Computed values

NiPtCoFe(110) (#99), slab thickness = 3.7 Å by LDA (remark: doubtful) → surface energy 2.7 J/m²
Nb₃CN₂ (#187), titanium atom occupying a niobium lattice site (next to 6 N), site fraction 1/12 by WC → electronic density of states near the Fermi level (within about 0.4 eV) 0.457 states/eV per atom
V2SeTe3 (P3m1), neutral Te vacancy (site 3 of 3), 24-atom cell by PBE+D3(BJ) → electronic density of states near the Fermi level (within about 0.4 eV) 0.638 states/eV per atom, spin polarization near the Fermi level -7.64 %, total spin moment ms of the cell 3.537 μB, largest atomic spin magnetic moment 0.873 μB
fcc Ag, neutral oxygen in an interstitial position, 27-atom supercell by r2SCAN (remark: doubtful) → electronic density of states near the Fermi level (within about 0.4 eV) 0.290 states/eV per atom
VNb₃S₄Se₄, 2D slab by PBE → mean nearest-neighbour (NN) spacing 2.480 angstrom, distance between the outermost atomic planes 3.232 angstrom, length of lattice vector a 6.821 angstrom, mean bond length at the V site for 6-fold coordination 2.479 angstrom, mean bond length at the Nb site for 6-fold coordination 2.540 angstrom
PtPdSTe (#160), 2D slab, 1 monolayer by LDA (remark: doubtful) → electron work function 5.9 eV
NiFeCeSi (#63) by PET-OMat-S (machine-learned potential) → lowest q = 0 optical phonon frequency ν_opt (minus sign if imaginary) 75.95 cm^-1
Nb₄LiNa₃O₁₂ (#146) by PBEsol → ΔHf -2.6 eV per atom
Y2Sc2InN5 (C2/m), (100) surface, 18.8 Å film by PET-OMat-S+D3(BJ) (machine-learned potential) → surface energy 3.0 J/m²
AlMnGe, (001) surface slab, ~12 Å thick by PBEsol → net magnetization 0.7 Bohr magnetons per atom
α-Sn(111), 3.8 Å film with H-terminated surfaces by PBEsol+D3 → electron affinity 4.1 eV
ordered In₀.₅Ga₀.₅Se (#160), 2D slab, 2L by rVV10 → calculated band gap 0.7 eV